Calculated properties

According to GGA-PBE, MgPdGa6 [P4/mmm] has a DOS near E_F (about ±0.2 eV) of 0.308 states/eV per atom. At the PBE+D3(BJ) level, Sn3S2Se4 [R3] (at a pressure of 1 GPa) (remark: without LO-TO splitting) shows a highest Γ-point phonon frequency of 296 cm-1. According to GGA-PBEsol, ScAl2N3 [Immm] has a calculated minimum direct energy gap of 2.170 eV. According to DFT-LDA, Pb2InNbO6 [P4/mmm] has a density of 8.996 g cm⁻³, a mean nearest-neighbour (NN) spacing of 2.126 angstrom, a lattice constant a of 4.038 angstrom, a c lattice constant of 8.129 angstrom and an average distance from the Nb site to its 6 nearest neighbors of 1.983 angstrom. At the DFT-LDA level, Cu3Bi3Sn2 [P4mm] (remark: doubtful: it includes the strain energy of another functional's geometry) shows a ΔE_f of 0.23 eV atom⁻¹. At the GGA-PBE level, TiNi2Au [Fm-3m] shows a ΔE_f of -0.31 eV atom⁻¹. At the r2SCAN meta-GGA level, Mg4HfTiS8 [P2221] shows a ΔE_f of -1.64 eV atom⁻¹. At the GGA-PBE level, a 2D slab of WTe2 (uniaxially strained by -3% along a shortest lattice vector) shows an E_vac − E_VBM of 4.64 eV. According to r2SCAN meta-GGA, CsPbBr2Cl [P4/mmm] ((100) biaxial strain, ε_∥ = +1.6%, ε_⊥ = 0) has a calculated bandgap of 2.18 eV. Measurements on unstrained CsPbBr2Cl (phase not stated) find a band gap of 2.57 eV (polycrystal). According to GGA-PBE, Li3Al2 [R-3m] (ε_biax = +2% in the (0001) plane) has an atomic volume of 16.9 Å3/atom. At the DFT-LDA level, cubic HfO2 (remark: doubtful: it includes the strain energy of another functional's geometry) shows an energy relative to the P42/nmc phase of 14.93 meV atom⁻¹. According to GGA-PBEsol, a 2D slab of ZrSeTe has a lattice constant a of 3.812 angstrom, a mean nearest-neighbour (NN) spacing of 2.739 angstrom and a thickness d from the bottommost to the topmost atom of 3.381 angstrom. At the DFT-LDA level, ordered Zr0.5Hf0.5O2 [P-4m2] shows a ΔE_f of -3.88 eV atom⁻¹. According to GGA-PBEsol, CuScW2O8 [C2/c] has an average distance from the Sc site to its 6 nearest neighbors of 2.100 angstrom. According to GGA-PBEsol, Al2AsBi [P3m1] has a density of 5.164 g cm⁻³, a mean nearest-neighbour (NN) spacing of 2.543 angstrom, a lattice constant a of 4.234 angstrom, a c lattice constant of 6.998 angstrom and an average distance from the Bi site to its 4 nearest neighbors of 2.686 angstrom. According to rev-vdW-DF2, MnI2 [C2/m] ([010] axis strained uniaxially by +3.6%) has a largest Mn–ligand distance in the first coordination shell of 2.911 angstrom and an average transverse strain of -0.950 %.